Computed values

When the point defect Ru_i in corundum (aluminum oxide) (M_tot = 1 μ_B at q = +3, M_tot = 0 μ_B at q = +2, metastable state at q = +3) is calculated with HISS (remark: this method missed its lab check), the (2+/3+) defect level above the top of the valence band is 2.32 eV and the (2+/3+) defect level below the bottom of the conduction band is 7.13 eV.

We ran BEEF-vdW on rescaled rev-vdW-DF2 geometries on the I_Ni defect 4.0 Å beneath the Ni/Si-terminated (111) surface of NiSi (b < a < c setting) (remark: the same calculation in rev-vdW-DF2 missed its lab check on pure metals; metastable, as a structure with a displaced host atom lies over 1 eV lower) and found that its E_sub (I from HI(g) − ½ H2(g), Ni to FM bulk Ni) is 6.01 eV.

When MoCl4 on Si/Mo(110) at an Si precoverage of 10.7 atoms/nm² (1.12 nm² surface supercell) is calculated with RPBE//rev-vdW-DF2 (remark: the same calculation in rev-vdW-DF2 missed its lab check on clean surfaces; an adsorbed state may be short-lived; it may split as it lands), the coverage-induced change in adsorption energy from the clean surface (positive if weaker) is 2.81 eV.

We ran r2SCAN+rVV10 on wurtzite AlN with 4.17% Zn and 4.17% Hf on the cation sublattice (fully relaxed, single Al44Zn2Hf2N48 SQS, single domain) (remark: this method missed its lab check) and found that its piezoelectric modulus d33 is 6.3 pm/V, its piezoelectric modulus d31 is -2.5 pm/V, its piezoelectric modulus d15 is -2.8 pm/V and its effective d33,f of a film clamped by its substrate, along c is 4.63 pm/V.

We ran r2SCAN + T-matrix and Boltzmann transport on S on O's site in monoclinic HfO2 (P21/c) (threefold O site, neutral, S relaxed off the site, 1e20 defects/cm³, axes a < b < c) (remark: this method missed its lab check; the host's anharmonic force constants fit less well than usual) and found that its lattice thermal conductivity along the a axis at room temperature is 11.2 W m⁻¹ K⁻¹, its b-axis lattice thermal conductivity κ_lat at room temperature is 12.4 W m⁻¹ K⁻¹ and its lattice contribution to the thermal conductivity normal to both the a and b axes at room temperature is 9.53 W m⁻¹ K⁻¹.

When GaN (space group P63mc) doped with 1.2×10²¹ cm⁻³ Cd (2.78% of the Ga sublattice) (regularly spaced neutral dopants, constrained to the pristine r2SCAN cell, no SO coupling) is calculated with DFT (r2SCAN) (remark: not checked against measurements; its carriers are neither clearly free nor bound), the total moment μ_tot per dopant is 0.92 μB, the μ(Cd) is 0.05 μB and the local magnetic moment on the neighbors of Cd is 0.40 μB.

We ran DFT (r2SCAN) on a Ga atom (neighbours O at 1.78, 1.86 and 1.89 Å; nearest metal In at 2.89 Å; 1.71 Å from the defect) with the most spin in its sphere at an O vacancy (charge +1; the missing O was bonded to 1 In and 2 Ga; nearest metals Ga at 1.7 Å, In at 1.8 Å, Ga at 2.5 Å, Zn at 3.4 Å and In at 3.4 Å) in amorphous InGaZnO4 of low density (5.53 g/cm³) (remark: a learned potential made the glass; this form is never the stable one in HSE06) and found that its s-orbital spin population in the atom's PAW sphere is 0.061 electrons, its p-orbital spin population in the atom's PAW sphere is 0.085 electrons and its d spin density integrated over the atom's PAW sphere is 0.014 electrons.

We ran r2SCAN-D4//ωB97X-D3(BJ) on the gas-phase dissociative electron attachment e⁻ + Al(EtCp) → Al⁻ + EtCp (remark: not checked against measurements) and found that its thermochemical reaction threshold ΔE(0 K) is 3.22 eV.

We ran hybrid DFT (HSE06) on nitrogen substituting for oxygen in amorphous gallium zinc oxide with Ga:Zn = 5:1 (O site with O–Ga bonds of 1.87, 1.93 and 1.95 Å before defect formation, ε_F at the CBM, μ = ½E(N2) and ½E(O2)) (remark: a learned potential made the glass; not checked against measurements, and a related check on crystals missed; one site in one model) and found that its formation energy of the defect in the +1 charge state is 6.10 eV and its formation energy of the defect in the -1 charge state is 3.29 eV.

When Co(CH2CHCH)* → Co* + CH2CHCH* on the Al/Co-terminated (110) surface of CoAl is calculated with RPBE//rev-vdW-DF2 (remark: this method puts whole depositions too far uphill; may include the slab's own magnetism; the program warned about an electronic state), the energy change of the surface reaction, each species adsorbed on its own is -0.12 eV.

We ran ωB97M-V/SMD//B3LYP-D4 on the second intermediate in the aqueous cleavage of the Si-O bond of Si(OH)2-O in the ring Si(OH)2O(Si(OH)2O)2 (a cluster model of strained SiO2) by acid hydrolysis with H3O⁺ (3 further explicit waters, etchant at 1 mol/L, associative path; at this point: adduct) and found that its Si–O(leaving group) Wiberg bond index is 0.36, its intrinsic atomic orbital (IAO) charge on the Si center is 1.91 e and its IAO charge on the leaving O is -0.85 e.

We ran HSE06 ΔSCF on r2SCAN geometries on an O atom (neighbours Ga at 1.89 Å (which has 4 O), Ga at 2.09 Å (5 O), In at 2.16 Å (6 O), In at 2.21 Å (5 O)) in amorphous oxide of In and Ga in the atomic ratio 1:1 (melt-quench model no. 3, without defects) (remark: not checked against measurements; a learned potential made the glass) and found that its E_B(O 1s) − ⟨E_B(O 1s, defect-free film)⟩ is 0.42 eV.